{"compound": "a-Ga2O3", "system": "O atom (bonded to 3 Ga; 3.14 Å from the defect) at an O vacancy holding two H (charge 0; as two H on metals; the missing O was bonded to 3 Ga; nearest metals Ga at 1.7 Å, Ga at 2.1 Å, Ga at 2.9 Å, Ga at 3.2 Å and Ga at 3.5 Å)", "method": "LAK on r2SCAN geometries", "remark": "such values missed their lab check; a learned potential made the glass", "¹⁷O quadrupolar coupling constant C_Q [MHz]": -4.76}
{"compound": "amorphous phase of In-Ga-Zn-O with 2:1:3 cation stoichiometry", "system": "In atom (bonded to 6 O at 2.16 to 2.43 Å), defect-free, melt-quenched sample 4", "method": "r²SCAN", "remark": "such values missed their lab check, which had only other elements; a learned potential made the glass", "quadrupole coupling constant C_Q of ¹¹⁵In [MHz]": 212, "electric field gradient asymmetry parameter": 0.31}
{"compound": "α-cristobalite SiO2(101) surface with 4.9 single silanol groups per nm²", "system": "band of the O-H stretch of hydrogen-bonded OH bonded to Si (one mode per cell) at the reacting site after the step O-Ru(C5H5)* + HCOOH → O-Ru(O2CH)* + CpH (earlier: RuCp2 binds at O-H and loses Cp as CpH), lateral cell size 1.6 nm²", "method": "rev-vdW-DF2", "remark": "such values missed their lab check in r2SCAN+rVV10; the product may have lower forms", "harmonic frequency ω [cm-1]": 3339}
{"compound": "an N vacancy with added F near the interface of Si3N4 on the polar faces of Al0.25Ga0.75N", "system": "3.9 Å into the Al0.25Ga0.75N from interface 1, the metal face, (0001), of Al0.25Ga0.75N against Si3N4", "method": "HSE06", "remark": "one site in one model; shallow levels aren't counted", "most stable defect charge state with the Fermi energy at the valence-band maximum of Al0.25Ga0.75N [e]": 2, "equilibrium charge state with EF at the conduction band edge of Al0.25Ga0.75N [e]": 0.00}
{"compound": "a Si dangling bond (backed by three Si) with added OH near the interface of SiO2 on Si0.75Ge0.25(001) strained to Si", "system": "0.8 Å into the Si0.75Ge0.25 from interface 2", "method": "HSE06", "remark": "one site in one model; the site was built around H, so may be tight; a lower structure may be missing; its depth differs with its charge; not checked against measurements", "passivation reaction energy (negative if exothermic) exchanging atoms with O2 molecules and H2 molecules at a Fermi level at mid-gap of Si0.75Ge0.25 [eV]": -4.04, "reaction energy of passivation by H2O with 1/2 H2 released (negative if exothermic), EF at mid-gap of Si0.75Ge0.25 [eV]": -1.42}
{"compound": "H-terminated Si(110) except at the reaction site", "system": "reaction C2H4(g) → C2H4* (addition to dangling bonds; one C atom bonds to each site) at two top atoms that face each other across a trough (bare Si and bare Si), 1.25 nm² slab cell", "method": "transition-state theory on HSE06-D3(BJ)//r2SCAN+rVV10", "remark": "r2SCAN+rVV10 missed its lab check on barriers; the saddle may be that of another motion", "decadic logarithm of the rate per available site in 1/s, from the gas phase over the barrier, at 1 Torr and 400 °C": 4.8, "decadic logarithm of the rate per available site in 1/s, from the gas phase over the barrier, at 1 Torr and 600 °C": 4.3, "decadic logarithm of the rate per available site in 1/s, from the gas phase over the barrier, at 1 Torr and 800 °C": 4.0, "decadic logarithm of the rate per available site in 1/s, from the gas phase over the barrier, at 1 Torr and 1000 °C": 3.8, "log10 of the rate constant in s⁻¹ from the adsorbed state at 400 °C": 9.5, "log10 of the rate constant in s⁻¹ from the adsorbed state at 600 °C": 10.1}
{"compound": "hexagonal AlN", "space_group": "P63mc, hexagonal", "system": "cleavage fracture on a (10-10) plane decorated with C_N substitutional defects, B4 structure, planar density of carbon atoms 1.62/nm², equivalent to 1 in 4 primitive cells of the plane, zero net cell charge, atomic layers 1.79 Å apart at the cleavage plane, each half ending in Al and N", "method": "PBEsol on rescaled r2SCAN geometries", "remark": "not checked against measurements", "rigid ΔW_sep per C atom (doped minus pure crystal) [eV]": -0.63, "σ_max of the rigid traction–separation curve (estimated at the r²SCAN peak position) [GPa]": 41.7, "relative shift of the maximum traction from the pure-crystal value, estimated at the opening of maximum traction in r2SCAN [%]": -1.0}
{"compound": "gaseous Fe(C2H4)(CO)4", "system": "name: tetracarbonyl(ethylene)iron", "method": "G0W0@ωB97X-D3(BJ)//ωB97X-D3(BJ)", "remark": "not checked against measurements", "binding energy of occupied level 1, counted from the highest, with levels of like energy grouped [eV]": 8.1, "binding energy of occupied level 2, counted from the highest, with levels of like energy grouped [eV]": 8.2, "binding energy of occupied level 3, counted from the highest, with levels of like energy grouped [eV]": 9.0, "binding energy of occupied level 4, counted from the highest, with levels of like energy grouped [eV]": 9.3, "binding energy of occupied level 5, counted from the highest, with levels of like energy grouped [eV]": 10.6, "binding energy of occupied level 6, counted from the highest, with levels of like energy grouped [eV]": 13.0}
{"compound": "m-HfO2", "system": "H_{i}–Sn_{Hf} center, μ_tot(q = 0) = 1 μB, μ_tot(q = -1) = 0 μB, q = 0 in a metastable atomic configuration", "method": "HISS", "remark": "one charge is never the lowest (negative U); it has rearranged away from the named sites", "mass-weighted displacement ΔQ between charge states 0 and -1 [amu^½ Å]": 3.68, "largest single-atom relaxation between charge states 0 and -1 [angstrom]": 0.70}
{"compound": "monoclinic ZrO2", "space_group": "P21/c, monoclinic", "system": "Ta_{Zr}–Sr_{Zr} center, charge 0, spin 1/2, about C1 symmetry, nucleus: O with 2 Zr at 2.04 to 2.10 Å, 1 O at 2.09 Å and 1 Sr at 2.38 Å, with the most spin", "method": "DD-PBE0 on HSE06 geometries", "remark": "this charge is never the stable one", "¹⁷O A_iso [MHz]": -51.7, "anisotropic ¹⁷O hyperfine coupling constant b (A∥ = a + 2b) [MHz]": -86.7, "¹⁷O nuclear quadrupole coupling e²Qq/h [MHz]": -8.60, "Voronoi atomic spin population ρ [electrons]": 0.535}
{"compound": "amorphous phase of In-Ga-Zn-O with 1:3:6 cation stoichiometry", "system": "H atom (neighbours Ga at 1.61 Å (which has 3 O), Zn at 1.76 Å (3 O); nearest O at 2.76 and 2.80 Å) at an O vacancy holding two H (charge 0; as two H on metals; the missing O was bonded to 1 Ga and 3 Zn; nearest metals Ga at 1.6 Å, Zn at 2.1 Å, Zn at 2.2 Å, Zn at 2.7 Å and Zn at 3.4 Å)", "method": "HSE06 on r2SCAN geometries", "remark": "such values missed their lab check, which had only other elements; a learned potential made the glass", "²H NMR quadrupolar coupling parameter C_Q [MHz]": 0.077, "electric field gradient asymmetry parameter": 0.30}
{"compound": "amorphous In-Ga-Zn oxide (In:Ga:Zn = 10:1:1)", "system": "In atom (bonded to 5 O; 2.94 Å from the defect) at an O vacancy with one H 2.6 Å away (charge -1; as H on metal; the missing O was bonded to 3 In; the metals nearest to the vacant site are In at 1.9 Å, In at 2.2 Å, In at 2.3 Å, In at 2.9 Å and Zn at 3.2 Å)", "method": "r²SCAN", "remark": "not checked against measurements; a learned potential made the glass; it may ionize in a larger cell; metals trap two of the electrons, and in HSE06 such forms are almost never as stable as charge +1; without the cell's charged background, about 0.2 eV higher per unit of positive charge; with the core hole its sign may differ", "initial-state In 1s binding energy relative to the average for indium in the defect-free film [eV]": 0.23, "initial-state chemical shift of the In 1s XPS binding energy from the same atom's defect-free value [eV]": 0.06}
{"compound": "Ru(dmpd)2 adsorbed on Ru(0001)", "system": "dmpd: 2,4-dimethylpentadienyl", "method": "detailed balance with unit sticking on optB88-vdW//rev-vdW-DF2", "remark": "the same calculation in rev-vdW-DF2 missed its lab check on binding energies", "log10 k_des (s⁻¹) at 200 °C": 1.8, "log10 k_des (s⁻¹) at 300 °C": 4.5, "log10 k_des (s⁻¹) at 400 °C": 6.4}
{"compound": "inward diffusion of Si at the ferromagnetic Ni(100) surface", "system": "1.8 Si atoms/nm², from its most stable site on the surface to that 2.15 to 4.3 Å deep", "method": "rev-vdW-DF2 + harmonic transition-state theory", "remark": "not checked against measurements; the saddle leads to a state with a displaced host atom", "log10 of the rate coefficient in 1/s at 200 °C": -22.8, "log10 of the rate coefficient in 1/s at 300 °C": -16.6, "log10 of the rate coefficient in 1/s at 400 °C": -12.3}
{"compound": "MoCp2Cl2 adsorbed on Mo(110) precovered with 9.1 CO per nm²", "system": "simulation cell of 1.75 nm² in the surface plane", "method": "optB88-vdW//rev-vdW-DF2", "remark": "the same calculation in rev-vdW-DF2 missed its lab check on clean surfaces; an adsorbed state may be short-lived; it may split as it lands; it binds differently on the clean surface", "adsorption energy difference from the bare surface (positive if weaker) [eV]": 0.85}
{"compound": "GeSe2 (amorphous)", "system": "reaction Ge-Se + HCl → Ge-Cl + H-Se of one molecule with one Ge-Se bond, pre-reaction complex at a representative 2.35 Å Ge–Se bond, attacked Ge coordinated by 4 Se, leaving Se by 2 Ge at 107° to that bond", "method": "r2SCAN+rVV10", "remark": "a learned potential made the glass", "internuclear distance r between the attacked germanium and the leaving selenium [angstrom]": 2.36, "internuclear distance r between the attacked germanium and the chlorine of the attacking molecule [angstrom]": 4.10, "d(Cl_molecule–H_transferred) [angstrom]": 1.32, "separation between the departing selenium and the hydrogen being transferred [angstrom]": 5.38}